When ordered Ta0.5Nb0.5N (Pm) (Pm-type order, 42% pairs of dissimilar atoms) is calculated with SevenNet-0 (machine-learned potential), the Voigt–Reuss–Hill shear modulus is 78.30 GPa, the polycrystalline Young's modulus (Hill) is 215.1 GPa, the ω_max(Γ) of the simulation cell is 601.4 cm-1, the E − E(Pmm2 order, 25% unlike pairs) is 2.721 meV/atom, the Voigt-Reuss-Hill Poisson ratio ν_VRH is 0.374 and the longitudinal wave velocity of the polycrystalline aggregate is 6.014 km/s.

When Cr8N (P42/mnm) (using the V8N cell parameters) is calculated with PBEsol, the bulk elastic modulus is 152 GPa.

We ran HSE06 on PbTiO3 (Amm2) and found that its calculated lowest direct bandgap is 3.588 eV.

When TaNb2W4Cu (R-3m) is calculated with LDA, the calculated energy gap is 0.00 eV.

When Hf2Ti2IrCu (P4/mmm) is calculated with HSE06, the DOS within ~0.2 eV of E_F is 0.361 states/eV per atom.

When Ni6In2SnSb (P-6m2) is calculated with PET-OMat-S (machine-learned potential), the Voigt–Reuss–Hill shear modulus is 46.27 GPa, the polycrystalline Young's modulus (Hill) is 123.2 GPa, the C11 is 198.5 GPa, the C12 is 130.4 GPa, the C13 is 57.80 GPa and the C33 is 215.9 GPa.

When TiAlN2 (Cm) is calculated with r²SCAN-L, the DOS within ~0.4 eV of E_F is 0.323 states/eV per atom.

We ran r²SCAN+rVV10 on ordered SnHgSe0.5Te1.5 (P3m1) and found that its average volume per atom is 37.5 Å³ per atom.